First-principles data

- Fe at the Σ5 (310)[001] symmetric tilt grain boundary in bcc Mo, substituting on the most compressed Mo site, one solute atom per 0.78 nm²: r²SCAN (remark: this method missed its lab check) segregation energy from a substitutional site in bulk Mo (negative if bound) 0.03 eV
- a-In–Ga–Zn–O with cation ratio In:Ga:Zn = 2:1:1, O atom (bonded to 2 In and 1 Ga; 3.41 Å from the defect) at interstitial H (charge +1; as a hydroxyl; nearest metals Zn at 2.3 Å, In at 2.6 Å, In at 2.7 Å, In at 2.9 Å and In at 2.9 Å): LAK on r2SCAN geometries (remark: such values missed their lab check; a learned potential made the glass) quadrupole coupling C_Q of ¹⁷O 4.72 MHz
- substrate-free ZrO2 film with a thickness of 6 cation layers, cut parallel to the (101) plane of the polar Pca21 crystal, polar axis c, bare: HSE06 on r2SCAN+rVV10 geometries (remark: not checked against measurements; it may have no barrier to the lower form; only metastable; the k-mesh can miss a band edge) electron affinity (from the bulk band edge, polarization's positive face) 0.97 eV, electron affinity (from the bulk band edge, polarization's negative face) 2.56 eV
- adlayer of TaCp on Al-terminated Al3Ta(110), 1.86 nm² cell: rev-vdW-DF2 (remark: the program warned about an electronic state) work function (3.8 per nm²) 3.57 eV, mean Bader charge per adsorbate (3.8 per nm²) -0.23 e